Computed values

With rev-vdW-DF2//r²SCAN+rVV10, we obtain for the reaction H2 → H* + H* (dissociative adsorption) on bare beta-Ga2O3(010) (1.37 nm² supercell) (remark: r2SCAN+rVV10 missed its lab check on barriers; a product with both H on O may be much lower) a reverse barrier of 0.79 eV.
With ωB97M-V//r²SCAN+rVV10, we obtain for the etch step *PH2 + *PH → *P + PH3(g) (PH3 forming from PH2 and a neighbouring PH; once the site has reacted with 3 HBr) on pristine InP(110) surface (1.47 nm² supercell) (remark: not checked against measurements; a higher saddle may lie on the way; the initial surface may have a lower form; the reference surface relaxed to a lower form; the saddle covers only a later part of the step; the saddle covers only part of the step) a reverse barrier (from the adsorbed products) of 0.52 eV.
With HSE06-D3(BJ)//r²SCAN+rVV10, we obtain for the etch step (*N)2(*NH)SiF + HF(g) → (*N)(*NH)SiF2 + *NH (HF breaking the Si-N back bond (to *N)) on amorphous Si3N4 with 4.3 F and 4.3 NH per nm² (at the Si that starts bonded to F at 1.59, N at 1.69, N at 1.80 and N at 1.84 Å, whose 1.80 Å bond breaks, 1.16 nm² cell) (remark: r2SCAN+rVV10 missed its lab check on barriers; a ligand bridges two atoms, which the equation doesn't show; its edge-sharing tetrahedra may be unusually reactive; one patch of a glass that a learned potential made; one site of one small amorphous model; the surface is metastable, as it has a lower form) a reverse barrier of 1.09 eV.
With RPBE//r²SCAN+rVV10, we obtain for the ligand transfer F* + Sn(acac)2 → acac* + SnF(acac), which hands acac to a top Sc atom (originally bonded to 5 F) on fivefold site of ScF3(100) (1.62 nm² supercell) (remark: r2SCAN+rVV10 missed its lab check on barriers; a higher saddle may lie on the way; a lower path may exist; the saddle covers only a later part of the step; the saddle covers only part of the step) a reverse barrier (from the adsorbed products) of 0.19 eV.
Calculations on the etch step *InBr + Br2(g) → *InBr-Br + Br (on 1 As), where Br is shared with In (Br2 splitting its Br-Br bond; once the site has reacted with 1 Br2) on bare InAs(110) (1.57 nm² cell) with ωB97M-V//r²SCAN+rVV10 (remark: not checked against measurements; a barrierless path may exist; a higher saddle may lie on the way; a lower path may exist; other bonds change too; the product isn't quite the equation's; the saddle covers only a later part of the step; the saddle covers only part of the step) yield a reverse barrier of 0.00 eV.
Calculations on the ligand transfer O* + SiF4 → O-SiF3* + F*, which hands F to a top Hf atom (originally bonded to 6 O) on clean m-HfO2(-111) (1.31 nm² supercell) with HSE06-D3(BJ)//r²SCAN+rVV10 (remark: not checked against measurements; a higher saddle may lie on the way; the saddle covers only a later part of the step; the saddle covers only part of the step) yield a reverse barrier of 0.12 eV.
With RPBE//r²SCAN+rVV10, we obtain for the etch step *GaCl + Cl2(g) → *GaCl-Cl + Cl (on 1 As), where Cl is shared with Ga (Cl2 splitting its Cl-Cl bond; once the site has reacted with 1 Cl2) on clean GaAs(110) (cell area 1.35 nm²) (remark: not checked against measurements; a barrierless path may exist; a higher saddle may lie on the way; a lower path may exist; the molecule first splits at other atoms; the saddle covers only a later part of the step; the saddle covers only part of the step) a reverse barrier of 0.27 eV.
With HISS, we obtain for a Si dangling bond (backed by two Si and one Ge, a centre of the Pb family) near the interface of SiO2 on biaxially strained Si0.75Ge0.25(001) (in-plane lattice constant of Si) (0.9 Å into the Si0.75Ge0.25 from interface 1, total charge -1, reaction: Si-H → bare Si + H in a nearby bond) (remark: one path at one site in one model; the bonds that change differ from those named; the products have a lower arrangement; the same calculation in HSE06 missed its lab check) a reverse barrier of 0.04 eV.
Calculations on the reaction SiH2(NEt2)2 → SiH2(NEt2)* + NEt2* (dissociative adsorption) on bare α-quartz SiO2(0001), closed by siloxane bridges (1.44 nm² cell) with r²SCAN+rVV10 (remark: this method missed its lab check on barriers; another bond may react more easily; may be largely strain; the saddle may be that of another motion) yield a reverse barrier of 0.01 eV.
With RPBE//r²SCAN+rVV10, we obtain for the reaction Ta(NMe2)5 → Ta(NMe2)4* + NMe2* (dissociative adsorption) on clean (111) surface of Pt (1.07 nm² supercell) (remark: r2SCAN+rVV10 missed its lab check on barriers; a higher saddle may lie on the way; crowded by its periodic images; its electronic state is in doubt; the saddle covers only a later part of the step; the saddle covers only part of the step; the saddle may be that of another motion) a reverse barrier (largest rise from a minimum to a saddle) of 0.51 eV.
With RPBE, we obtain for Si DB with Si_2O backbonding near the HfSiO4/Si(001) interface (0.7 Å into the Si from interface 1, the upper (001) face of Si against HfSiO4, total charge 0, reaction: among the atoms of Si• + HCl, a step that breaks O-Hf and O-H and forms Si-H and Si-Cl) (remark: one path at one site in one model; a more direct path may be much lower; not checked against measurements) a reverse barrier of 1.11 eV.
With r²SCAN+rVV10, we obtain for the etch step (*Si)2SiCl2 + H(g) → (*Si)SiHCl2 + *Si• (H• breaking the Si-Si back bond; once the site has reacted with 1 Cl2) on Si(111) terminated with one Cl per outermost Si atom (1.15 nm² supercell) (remark: this method missed its lab check on barriers; an adsorbed atom starts beneath the surface; includes the strain of a crowded layer; its electronic state is in doubt; semilocal DFT tends to lower or remove radicals' barriers; the path was followed in a higher electronic state) a reverse barrier of 2.57 eV.
With r²SCAN+rVV10, we obtain for a regular Al-O bond near the interface of Al2SiO5-covered GaN(0001) (1.1 Å into the amorphous Al2SiO5 from interface 2, the N face, (000-1), of GaN against Al2SiO5, total charge 0, reaction: Al-O + H2 → Al-H + H-O) (remark: one path at one site in one model; the bonds that change differ from those named; the products have a lower arrangement; not checked against measurements) a reverse barrier of 0.65 eV and a reaction energy (final less initial state) of 0.63 eV.
With RPBE//r²SCAN+rVV10, we obtain for the etch step *TiI3 + *I → TiI4(g) (the Ti is an adatom, and takes I from the terrace) on Ti(0001) with 3.4×10¹⁴ I/cm² on its terrace (1.19 nm² supercell) (remark: not checked against measurements; a higher saddle may lie on the way; its electronic state is in doubt; other bonds change too; r2SCAN+rVV10's magnetism here may be an artefact; the reference surface isn't in its lowest form) a reverse barrier (from the adsorbed products) of 0.08 eV.
Calculations on a Ge dangling bond (backed by three Ge) near the interface of GeO2 on Ge(001) (1.5 Å into the Ge from interface 2, total charge 0, reaction: Ge• + NH3 → Ge-NH2 + H) with DFT-r2SCAN (remark: one path at one site in one model; the bonds that change differ from those named; the released atom ends up bonded, not free; an end point may not be fully relaxed; may include a change elsewhere in the stack; not checked against measurements) yield a reverse barrier of 1.06 eV.
Calculations on the reaction Hf(NMe2)4 → Hf(NMe2)3* + NMe2* (dissociative adsorption) on pristine AlN(10-10) surface (0.93 nm² supercell) with r²SCAN+rVV10 (remark: this method missed its lab check on barriers; a barrierless path may exist; a higher saddle may lie on the way; a lower path may exist; crowded by its periodic images; the saddle covers only a later part of the step; the saddle covers only part of the step) yield a reverse barrier of 0.20 eV.
Calculations on a Ge dangling bond (backed by two Ge and one Si) near the interface of SiO2 on relaxed Si0.25Ge0.75(001) (0.5 Å into the Si0.25Ge0.75 from interface 2, total charge 0, reaction: Ge• + NH3 → Ge-NH2 + H) with DFT-HSE06 (remark: one path at one site in one model; the bonds that change differ from those named; the released atom ends up bonded, not free; an end point may not be fully relaxed; not checked against measurements) yield a reverse barrier of 0.46 eV.
Calculations on the reaction GeH3* + H* → GeH2* + H2(g) (elimination from an adsorbed fragment; the group's H leaves with the other site's H) at the two atoms of one dimer (Ge-GeH3 and Ge-H) on otherwise hydrogen-covered silicon (001)-(2×1) surface (2.36 nm² supercell) with r²SCAN+rVV10 (remark: not checked against measurements; the path's product lies well above the lowest) yield a reverse barrier (from the adsorbed products) of 0.03 eV.
Calculations on the reaction SiH4(g) + NH2* → NH(SiH3)* + H2(g) (exchange with a surface group; the molecule's Si atom gives one of its own H atoms to the leaving group, and takes the surface's) at a surface Ga atom on otherwise uncovered (10-10) surface of GaN (next to an H-covered N atom, in-plane cell area 1.32 nm²) with rev-vdW-DF2//r²SCAN+rVV10 (remark: not checked against measurements; a higher saddle may lie on the way; other bonds change too; the reference surface relaxed to a lower form; the saddle covers only a later part of the step; the saddle covers only part of the step; the surface rearranged as it relaxed) yield a reverse barrier (from the adsorbed products) of 1.73 eV.
With DFT-HSE06, we obtain for a Si dangling bond with threefold C back-bonding near the nitrided SiO2/4H-SiC interfaces on the polar c-plane faces (0.7 Å into the 4H-SiC from interface 1, the Si face, (0001), of 4H-SiC against nitrided SiO2, total charge 0, reaction: Si-H + NH3 → Si-NH2 + H2) (remark: one path at one site in one model; an end point may not be fully relaxed; not checked against measurements) a reverse barrier of 0.21 eV.
Calculations on a Ga dangling bond (backed by two As and one O) near the interface of Al2O3 on cation-terminated In0.5Ga0.5As(001) (0.5 Å into the In0.5Ga0.5As from interface 1, the upper cation-terminated (001) face of In0.5Ga0.5As against Al2O3, total charge 0, reaction: among the atoms of Ga-H + HCl, a step that breaks Cl-H and forms In-Cl, Al-O and H-H) with RPBE (remark: one path at one site in one model; a more direct path may be much lower; the H2 is bound to the site; the products have a lower arrangement; no saddle lies above both ends; not checked against measurements) yield a reverse barrier of 0.12 eV.
Calculations on a normal Si-Si bond near the interface between SiO2 and Si0.5Ge0.5(001) strained to the Si lattice constant (1.6 Å into the Si0.5Ge0.5 from interface 1, total charge 0, reaction: Si-Si + NH3 → Si-NH2 + H-Si) with RPBE (remark: one path at one site in one model; an end point may not be fully relaxed; not checked against measurements) yield a reverse barrier of 1.53 eV.
With rev-vdW-DF2//r²SCAN+rVV10, we obtain for the reaction GaCl3(g) → GaCl2* + Cl* (dissociative adsorption; GaCl2 goes to the Sb atom and Cl to the Al atom) at two bonded surface atoms (bare Al and bare Sb) on clean AlSb (110) (1.61 nm² supercell) (remark: r2SCAN+rVV10 missed its lab check on barriers; other bonds change too; the saddle may be that of another motion) a reverse barrier of 0.20 eV.
Calculations on an O vacancy near the SiO2/GaN interface, polar faces of GaN (3.0 Å into the amorphous SiO2 from interface 1, the Ga face, (0001), of GaN against SiO2, total charge 0, reaction: among the atoms of Si-Si + a free H atom, a step that breaks Ga-O and forms Si-H) with r²SCAN+rVV10 (remark: one path at one site in one model; a more direct path may be much lower; a doubtful saddle; no saddle lies above both ends; not checked against measurements) yield a reverse barrier of 0.61 eV.
Calculations on a single O vacancy in the near-interface region of an amorphous SiO2/(-201)-oriented β-Ga2O3 structure (1.7 Å into the β-Ga2O3 from interface 1, total charge +2, reaction: H in the O vacancy + H on a nearby anion → the vacancy + H2) with HISS (remark: one path at one site in one model; not checked against measurements) yield a reverse barrier of 0.61 eV.
With RPBE//r²SCAN+rVV10, we obtain for the reaction ZnEt2 → ZnEt* + Et* (dissociative adsorption) on monolayer MoS2, with one top S in 16 missing (1.40 nm² supercell) (remark: r2SCAN+rVV10 missed its lab check on barriers; a structure isn't fully relaxed) a reverse barrier of -0.03 eV.
With RPBE, we obtain for an interfacial Si dangling bond (O₂Si back-bonds) at the Si(111)/SiO2 interface (1.4 Å into the amorphous SiO2 from interface 1, total charge 0, reaction: Si• + H2O → Si-OH + H) (remark: one path at one site in one model; the bonds that change differ from those named; the released atom ends up bonded, not free; an end point may not be fully relaxed; only one step of a longer route, starting from an intermediate; not checked against measurements) a reverse barrier of 0.60 eV.
Calculations on the etch step CHF3(g) → CF2 (near the surface, with no covalent bond to it) + F (on 1 Ti) + H (on 1 O), with the surface's Ti-O parted (CHF3 breaking its C-F bond) on bare TiO2 anatase (001) (1.28 nm² supercell) with HSE06-D3(BJ)//r²SCAN+rVV10 (remark: not checked against measurements; a higher saddle may lie on the way; other bonds change too; the saddle covers only a later part of the step; the saddle covers only part of the step; the surface is metastable, as it has a lower form) yield a reverse barrier of 0.22 eV.
With r²SCAN+rVV10, we obtain for the reaction TiCl3* → TiCl2* + Cl* (further dissociation; following TiCl4 → TiCl3* + Cl*; the grafted Ti is bonded to two Ge of the surface) on bare Ge(100) showing the p(2×2) buckled-dimer structure (1.28 nm² supercell) (remark: not checked against measurements; a spin crossing wasn't calculated; a state may be no true minimum) a reverse barrier of 0.54 eV.
With r²SCAN+rVV10, we obtain for the etch step *Ga + *PH2 + HBr(g) → *Ga-Br + PH3(g) (HBr turning PH2 into PH3; once the site has reacted with 2 HBr) on pristine GaP(110) surface (1.25 nm² supercell) (remark: not checked against measurements; a higher saddle may lie on the way; the saddle covers only a later part of the step; the saddle covers only part of the step) a reverse barrier (from the adsorbed products) of 0.71 eV.
With r²SCAN+rVV10, we obtain for the reaction GeH3SiH3(g) + H* → GeH3* + SiH4(g) (exchange with a surface group; the two bonds swap partners) at a surface Sn atom next to Ge on H-terminated Ge(001)-(2×1) (2.56 nm² supercell) (remark: not checked against measurements; the path's product lies well above the lowest) a reverse barrier (from the adsorbed products) of 0.91 eV.
Calculations on the reaction H2(g) → H* + H* (dissociative adsorption) at the two atoms of one dimer (bare As and bare As) on clean AlAs(001)-c(4×4)β (the dimer is the middle one of its block, 1.28 nm² cell) with HSE06-D3(BJ)//r²SCAN+rVV10 (remark: r2SCAN+rVV10 missed its lab check on barriers; other bonds change too) yield a reverse barrier of 1.00 eV.